compound; symmetry; system; experiment; method; result
TiCl4; P2/c; -; TiCl4 (P21/c): density 2.06 g/cm³ (solid, below melting point); PBE+D3(BJ); "lattice constant a 6.093 Å; lattice constant b 7.183 Å; lattice constant c 5.910 Å; density 2.561 g/cm³; mean distance to the nearest neighbour 2.258 Å; β of the conventional cell 108.0 °"
WTe2; -; 2D form, parallel-stacked bilayer, Te on top of Te; -; rev-vdW-DF2; "lattice constant a 3.532 Å; mean distance to the nearest neighbour 2.735 Å; height between the outermost atoms 11.47 Å; spacing of the two layers' centres 7.826 Å"
HfSeTe; -; sheet; -; PBE+D3(BJ); "lattice constant a 3.818 Å; mean distance to the nearest neighbour 2.738 Å; height between the outermost atoms 3.362 Å"
MoTe2; -; 2D form, bilayer, parallel stacking, Te above a hollow site; -; rev-vdW-DF2; "lattice constant a 3.534 Å; mean distance to the nearest neighbour 2.730 Å; height between the outermost atoms 10.67 Å; spacing of the two layers' centres 7.044 Å"
TaSF2; P4/mmm; -; -; PBEsol; "lattice constant a 4.048 Å; lattice constant c 4.664 Å; density 5.455 g/cm³; mean distance to the nearest neighbour 2.101 Å; mean distance from Ta to its 4 nearest neighbours 2.024 Å"
Ga2InP3; P3m1, trigonal; -; -; PBEsol; "lattice constant a 3.945 Å; lattice constant c 9.708 Å; density 4.407 g/cm³; mean distance to the nearest neighbour 2.380 Å; mean distance from In to its 4 nearest neighbours 2.493 Å"
hexagonal close-packed Ni; -; -; "a = 2.49 Å (α, hcp); Ni (Fm-3m): density 8.91 g/cm³ (300 K, bulk)"; PBE; "lattice constant a 2.481 Å; lattice constant c 4.089 Å; density 8.943 g/cm³; mean distance to the nearest neighbour 2.481 Å; mean distance from Ni to its 12 nearest neighbours 2.489 Å"
Ni2SSe; P-6m2, hexagonal; -; -; PBE; "lattice constant a 3.570 Å; lattice constant c 5.241 Å; density 6.559 g/cm³; mean distance to the nearest neighbour 2.428 Å; mean distance from Ni to its 8 nearest neighbours 2.487 Å"